monoclinic Cd5MnBr12 (space group C2/m, No. 12) by r²SCAN+U+rVV10 → formation energy -1.08 eV/atom
orthorhombic LaPt4In (space group Cmmm, No. 65) by r2SCAN → occupation n_5s per In atom 1.1, barycentre of the filled part of the In 5s band referenced to the Fermi energy -6.88 eV, occupation n_5p per In atom 2.2, barycentre of the filled part of the In 5p band referenced to the Fermi energy -3.90 eV
monoclinic CsV3[BP2O8(OH)2]2·2H2O (space group C2/m, No. 12) by r²SCAN+U → occupation n_5p per Cs atom 6.0, occupied Cs 5p band center relative to the valence band maximum -7.79 eV, occupation n_3d per V atom 3.1, occupied V 3d band center relative to the valence band maximum -2.41 eV, occupation n_1s per H atom 0.4, occupied H 1s band center relative to the valence band maximum -8.68 eV
trigonal CaVAsO6 (space group P-31c, No. 163) by r2SCAN → modulus of rigidity 55.4 GPa, Young's modulus E 145 GPa, transverse contraction ratio 0.31, calculated density 4.14 g/cc, inverse volume compressibility 113 GPa, universal anisotropic index 1.4
orthorhombic Ba3In3Al2 (space group Cmcm, No. 63) by r2SCAN → mean net atomic charge of Ba from Bader analysis 1.14 e, mean net atomic charge of In from Bader analysis -1.01 e, mean net atomic charge of Al from Bader analysis -0.20 e
monoclinic Gd(IO3)3 (space group P2_1/c, No. 14) by r2SCAN → computed bandgap energy 3.99 eV
orthorhombic Ba2GeSe4 (space group Ama2, No. 40) by HSE06 → computed minimum vertical gap between the valence and conduction bands 2.91 eV, computed band-gap energy (incl. SOC) 2.60 eV, computed minimum direct band gap with spin-orbit coupling 2.88 eV
PrAl2Si2 (space group P-3m1) by r2SCAN → maximum ρλ over the transport axes 80.0 ×10⁻¹⁶ Ω m²
Sc3NiB7 (space group Cmcm) by r2SCAN → computed bandgap energy 0.00 eV
monoclinic Al2S3 (space group C2/m, No. 12) by r²SCAN + spin-orbit coupling → r2SCAN band gap with spin-orbit coupling 2.13 eV [expt.: Al2S3 (α, P61): band gap = 4.1 eV (300 K)]
triclinic RbRuHCl6 (space group P-1, No. 2) by r²SCAN+rVV10 → ΔE to next VB (same spin) 0.41 eV
tetragonal YRh4Zn3 (space group P4/mmm, No. 123) by r2SCAN → bulk modulus K 161 GPa
trigonal WMoTe2Se2 (space group P3m1, No. 156) by r²SCAN+rVV10 shifted to the HSE06 gap → long-wavelength refractive index 3.78, optical permittivity ε_opt 14.3, refractive index at 589 nm 4.56, static electronic birefringence 0.787, birefringence (λ = 589 nm) 1.135, direct absorption onset at α = 1 μm⁻¹ 1.49 eV
Na3LiU2Se6 (space group C2/m) by r²SCAN+rVV10 → DOS(E_F) 0.19 per eV per atom
orthorhombic CaTi2O4 (space group Pnma, No. 62) by r²SCAN+U → computed bandgap energy 1.27 eV
tetragonal Ti2IrPt (space group P4/mmm, No. 123) by r2SCAN → elastic tensor component C11 381 GPa, elastic tensor component C12 127 GPa, elastic tensor component C13 161 GPa, elastic tensor component C33 365 GPa, elastic tensor component C44 94.5 GPa, elastic tensor component C66 56.6 GPa
Zn2MnTaO6 (space group P1) by HSE06 → computed minimum vertical gap between the valence and conduction bands 2.99 eV, computed band-gap energy (incl. SOC) 2.73 eV
monoclinic Sr3CoMn2O9 (space group C2/m, No. 12) by r²SCAN+U → mean net atomic charge of Sr from Bader analysis 1.63 e, mean net atomic charge of Co from Bader analysis 1.76 e, mean net atomic charge of Mn from Bader analysis 2.00 e, mean net atomic charge of O from Bader analysis -1.18 e
orthorhombic Cu3MnO6 (space group Cmmm, No. 65) by r²SCAN+U → absorption cross section per particle volume (C_abs/V) for a small sphere immersed in water, 400 to 700 nm 17 μm²/μm³, absorption cross section per particle volume (C_abs/V) for a small sphere immersed in water, 700 to 1350 nm 5.0 μm²/μm³
hexagonal ThRh2Ga (space group P6_3/mmc, No. 194) by r2SCAN → mean Th Bader volume 21.2 Å^3, mean Rh Bader volume 19.5 Å^3, mean Ga Bader volume 15.0 Å^3
CaAu11In (space group C2/m) by r2SCAN → absorption cross section per particle volume (C_abs/V) for a small sphere immersed in water, 400 to 700 nm 27 μm²/μm³, absorption cross section per particle volume (C_abs/V) for a small sphere immersed in water, 700 to 1350 nm 3.1 μm²/μm³
LaNi2Si2 (space group P4/nmm) by r2SCAN → reflectance at 450 nm 40 %, reflectance at 550 nm 44 %, reflectance at 633 nm 45 %, reflectance at 650 nm 46 %
V3PdAg (space group I4mm) by r2SCAN → atomic volume 14.7 A^3/atom
NaRuO2 (space group C2/m) by r2SCAN → mean net atomic charge of Na from Bader analysis 0.87 e, mean net atomic charge of Ru from Bader analysis 1.43 e, mean net atomic charge of O from Bader analysis -1.15 e
Nb2Mn3Fe (space group C2) by r2SCAN → occupation n_4d per Nb atom 4.4, barycentre of the filled part of the Nb 4d band referenced to the Fermi energy -2.09 eV, occupation n_3d per Mn atom 5.7, barycentre of the filled part of the Mn 3d band referenced to the Fermi energy -2.69 eV, occupation n_3d per Fe atom 6.7, barycentre of the filled part of the Fe 3d band referenced to the Fermi energy -2.57 eV
tetragonal RbMg4Sb3 (space group P4/mmm, No. 123) by r²SCAN+rVV10 → in-plane (ab) electron effective mass 0.33 m_0, electron m* (∥ c) 0.59 m_0
trigonal SrRuVO6 (space group P3, No. 143) by r2SCAN → Pugh's ratio B/G 2.34, v_l 5.88 km/s, transverse speed of sound 3.07 km/s, Debye velocity 3.43 km/s, Debye temperature T_D 431 K, minimum lattice thermal conductivity 1.2 W/mK
rhombohedral CaRhSb2 (space group R3m, No. 160) by r²SCAN+rVV10 → occupation n_4d per Rh atom 8.5, barycentre of the filled part of the Rh 4d band referenced to the Fermi energy -2.61 eV, occupation n_5s per Sb atom 1.7, barycentre of the filled part of the Sb 5s band referenced to the Fermi energy -9.60 eV, occupation n_5p per Sb atom 3.7, barycentre of the filled part of the Sb 5p band referenced to the Fermi energy -3.08 eV
cubic Ba3AsN (space group Pm-3m, No. 221) by r²SCAN + spin-orbit coupling → r2SCAN band gap with spin-orbit coupling 0.13 eV
K2Ni(SO4)2·6H2O (space group P21/c) by r²SCAN+U → hole effective mass at 11° from the a axis 5.0 m_0, effective hole mass along a direction tilted 11° from the normal to the a–b plane 12 m_0
orthorhombic Pb2Pa2S7 (space group Imm2, No. 44) by r2SCAN → formation energy -1.34 eV/atom
orthorhombic Y3Ir6P5 (space group Pmmn, No. 59) by r2SCAN → formation energy -1.07 eV/atom